griceite (LiF), at 2.5 GPa by GW (G₀W₀@PBE) => theoretical smallest direct gap 14.05 eV; vs measured: LiF (NaCl structure, Fm-3m) at ambient pressure: band gap = 13.6 eV
ordered Si2.5Ge0.5C2 (space group Cm), +0.5% uniaxial strain along [100] by PBEsol => volume 12.0 Å³/atom
CsLaAl2As2 (space group Pm) by PBE+D4 => formation energy -0.41 eV/atom
Na2WTlF6 (space group Fm-3m) by rev-vdW-DF2 => theoretical band gap 0.00 eV
ZrAg5Sn2 (space group Pmm2), +1% biaxial strain in the (100) plane by LDA => density of states within about 0.2 eV of the Fermi level 0.429 states/eV per atom, energy relative to the unstrained cell 2.079 meV/atom, mean in-plane stress, positive in tension 1.708 GPa
YScGaN3 (space group P3m1) by PBE => hole mass (harmonic mean over directions) 0.657 m_e
NbMo3S8 (space group Pmm2), +1.5% shear strain between [100] and [001] by MS2 => density of states within about 0.4 eV of the Fermi level 0.226 states/eV per atom
ordered Sn0.125Ge0.875 (space group Pmm2) by r2SCAN (remark: doubtful) => density of states within about 0.2 eV of the Fermi level 0.013 states/eV per atom
InAl5Sb6 (space group Cm) by PBE => volume 31.2 Å³/atom
ordered Sn0.1Si0.4Ge0.5 (space group I-4m2), -3.6% biaxial strain in the (001) plane, other dimensions held by PET-OMat-S (machine-learned potential) => energy relative to the unstrained cell 31.14 meV/atom, mean in-plane stress, positive in tension -6.402 GPa
Mn3Fe9O16 (space group Pmm2) by PBE+U => largest spin moment on one atom 4.560 μB
ZnHfO3 (space group R3c) by SevenNet-l3i5 (machine-learned potential) => volume 11.9 Å³/atom